Computed values

According to ωB97M-V//ωB97X-D3(BJ), the gas-phase dissociation SiCl2(NEtMe) → SiCl(NEtMe) + Cl (remark: not checked against measurements) has a bond cleavage energy at 0 K of 2.59 eV. According to r2SCAN-D4//ωB97X-D3(BJ), the gas-phase dissociation HCOOMe → O2CH + CH3 (parent molecule: methyl formate) (remark: not checked against measurements) has a bond cleavage energy at 0 K of 3.35 eV. According to PBE0-D3(BJ)//ωB97X-D3(BJ), the gas-phase dissociation AlMe(NMe2) → Al(NMe2) + CH3 (remark: not checked against measurements) has a bond cleavage energy at 0 K of 1.75 eV. According to PBE0-D3(BJ)//ωB97X-D3(BJ), the gas-phase dissociation MoOCl(NEtMe) → MoCl(NEtMe) + O (remark: not checked against measurements; a ground state's spin is unsure) has a bond cleavage energy at 0 K of 6.33 eV.